Computed values

zirconium oxide ZrO2 in P4_2/nmc, #137, (100) slab, 3.6 Å thick; optB88-vdW; surface energy σ 1.20 J/m² [experiment: ZrO2 (tetragonal, P42/nmc): mean surface energy = 0.9 J/m² (powder, nanostructure, surface enthalpy, nanocrystalline, area from XRD crystallite size, oxide melt solution calorimetry)]